DFT results

Task: estimate the PBE result for SnBiF (tin bismuth fluoride) [P3m1].
Answer: calculated band gap Eg 0.00 eV

Task: estimate the HSEsol result for Cd6S3Te2Se [P31m].
Answer: calculated band gap Eg 1.04 eV

Q: What does HSE06 give for Ca2HfZrO6 [Fm-3m] (on the lattice of Sr2HfZrO6)?
A: The calculated band gap Eg is 5.03 eV.

Q: What does PBE+D3(BJ) give for Si2N2O [Cmc21] (+2% biaxial strain in the (100) plane, other dimensions held)?
A: The calculated band gap Eg is 4.86 eV.